{"formula": "CsKNa2Te2", "sg": "P4mm", "xc": "mBEEF", "E_form [eV/atom]": -1.17}
{"formula": "orthorhombic Al2 Ru3 Ta1", "sg": "Cmmm", "xc": "DFT-LDA", "remark": "doubtful: it includes the strain energy of another functional's geometry", "E_form [eV/atom]": -0.67}
{"formula": "LaRh2Zn3", "sg": "P6/mmm", "xc": "DFT (PBEsol)", "E_form [eV/atom]": -0.51}
{"formula": "titanium nitride (TiN)", "xc": "MS-B86bl", "E_form [eV/atom]": -1.64, "expt.": "formation enthalpy -337.86 kJ/mol (298 K)"}
{"formula": "cubic lutetium pyrosilicate (Lu2Si2O7)", "sg": "Fd-3m", "xc": "HSE06 hybrid DFT", "E_form [eV/atom]": -3.21}
{"formula": "ZrRuAl2", "sg": "F-43m", "xc": "DFT (PBEsol)", "E_form [eV/atom]": -0.51}
{"formula": "Ti4BN3", "sg": "Pm-3m", "xc": "DFT-LDA", "E_form [eV/atom]": -1.76}
{"formula": "orthorhombic Ge1 V5", "sg": "Cmmm", "xc": "DFT-LDA", "remark": "doubtful: it includes the strain energy of another functional's geometry", "E_form [eV/atom]": -0.18}
{"formula": "orthorhombic Ag3 Sc1 Y1", "sg": "Cmcm", "xc": "PET-MAD-S 1.6 (machine-learned potential)", "E_form [eV/atom]": -0.28}
{"formula": "WC-type ZrSe", "xc": "DFT-LDA", "E_form [eV/atom]": -1.53}
{"formula": "orthorhombic Ag1 Hf2 Ni1", "sg": "Amm2", "xc": "MS0", "remark": "doubtful: it includes the strain energy of another functional's geometry", "E_form [eV/atom]": -0.16}
{"formula": "tetragonal Ba1 Ga2 Sb1", "sg": "P4mm", "xc": "AM05", "E_form [eV/atom]": -0.44}
{"formula": "monoclinic Ca2 Se1 Te3 Zn2", "sg": "Cm", "xc": "PET-MAD-S 1.6 (machine-learned potential)", "E_form [eV/atom]": -1.19}
{"formula": "triclinic Al1 Ga3 In2 Sb6", "sg": "P1", "xc": "SOGGA11", "E_form [eV/atom]": -0.01}
{"formula": "Sc3ZnGa2", "sg": "P4/mmm", "xc": "PET-OMAD-S (machine-learned potential)", "E_form [eV/atom]": -0.58}
{"formula": "tetragonal As2 Ba2 Ca2 O1", "sg": "I4/mmm", "xc": "r2SCAN meta-GGA", "E_form [eV/atom]": -1.97}
{"formula": "cubic Cd1 F6 Rb2 Zn1", "sg": "Fm-3m", "xc": "MS2", "E_form [eV/atom]": -2.41}
{"formula": "YSc5N4", "sg": "C2/m", "xc": "r2SCAN+rVV10", "E_form [eV/atom]": -1.76}
{"formula": "rhombohedral Hg1 Mg1 Te5 Zn3", "sg": "R3m", "xc": "DFT-LDA", "E_form [eV/atom]": -0.43}
{"formula": "orthorhombic Bi2 O6 Te1", "sg": "Ccce", "xc": "MACE-MPA-0+D3(BJ) (machine-learned potential)", "E_form [eV/atom]": -1.36}
{"formula": "rhombohedral Au1 Sr1", "sg": "R-3m", "xc": "PBEsol+D3(BJ)", "remark": "doubtful: it relaxed to a cell whose proportions differ from the given one's by over 8%", "E_form [eV/atom]": -0.47}
{"formula": "LaCu2GaGe", "sg": "I4mm", "xc": "r2SCAN meta-GGA", "E_form [eV/atom]": -0.56}
{"formula": "In2Ga3P3TeSe2", "sg": "Pmm2", "xc": "SCAN", "remark": "doubtful: it includes the strain energy of another functional's geometry", "E_form [eV/atom]": -0.46}
{"formula": "trigonal Al1 N3 Sc1 Y1", "sg": "P-3m1", "xc": "DFT (PBEsol)", "E_form [eV/atom]": -1.60}
{"formula": "cubic aluminum tantalate (AlTaO4)", "sg": "F-43m", "xc": "r2SCAN+D3(BJ)-ATM", "E_form [eV/atom]": -3.05}
{"formula": "InAlB2Sb3P", "sg": "Pmm2", "xc": "HSE06 hybrid DFT", "E_form [eV/atom]": 0.21}
{"formula": "monoclinic Al1 Ba1 Ga1 O4", "sg": "Cc", "xc": "PBEsol+D3", "E_form [eV/atom]": -2.75}
{"formula": "rhombohedral Cl6 Cs1 V1", "sg": "R-3", "xc": "DFT (PBEsol)", "E_form [eV/atom]": -1.34}
{"formula": "orthorhombic Ni1 Pt1 Si2", "sg": "Pmn2_1", "xc": "MS-PBEl", "remark": "doubtful: it includes the strain energy of another functional's geometry", "E_form [eV/atom]": -0.55}
{"formula": "monoclinic Al1 As1 In2 Sb4", "sg": "Pm", "xc": "PET-MAD-S 1.6 (machine-learned potential)", "E_form [eV/atom]": -0.06}
{"formula": "CsKS2", "sg": "Imm2", "xc": "DFT (PBEsol)", "E_form [eV/atom]": -0.94}
{"formula": "tetragonal Al4 As4 Ga1 P1", "sg": "I-4m2", "xc": "r2SCAN meta-GGA", "E_form [eV/atom]": -0.61}